MACE-MPA-0+D3(BJ) (machine-learned potential) run on LuAl3O6 [Cm] finished: shear modulus (Hill average) = 75.69 GPa, Young's modulus (Hill average) = 197.1 GPa, highest zone-centre vibration of the computed cell = 782.8 cm⁻¹, Poisson's ratio (Hill average) = 0.302, longitudinal speed of sound in a polycrystal = 7.021 km/s, transverse speed of sound in a polycrystal = 3.739 km/s
PET-MAD-S 1.6 (machine-learned potential) run on AuCuSn2 [Pnnm] finished: shear modulus (Hill average) = 23.55 GPa, Young's modulus (Hill average) = 64.47 GPa